First-principles data

The (110) surface of TiCrN2 (space group P4/mmm) (8.3 Å film) was studied in GGA-PBEsol, where its electronic DOS in a window of about ±0.2 eV centered on the Fermi energy equals 0.457 states/eV per atom, its near-EF spin polarization equals 30.63 % and its largest single-site spin moment (m_max) equals 2.183 μ_B.

Cs3KAg4O4 (space group Imm2) was studied in HSE, where its computed VBM–CBM gap equals 2.8 eV.

Within rSCAN, the (11-20) face of B2AsSb (space group #160) (7.1 Å slab) is found to have a computed VBM–CBM gap of 0.5 eV.

Within GGA-PBE, Y2Lu2S3O3 (space group C2) (remark: doubtful) is found to have a hole eff. mass (directional harmonic avg.) of 1.115 mₑ.